Simulation summary

[HISS] Ge2SnF8, neutral Sn_Ge defect in a sheet, 33-atom cell (remark: doubtful): IP = 8.0 eV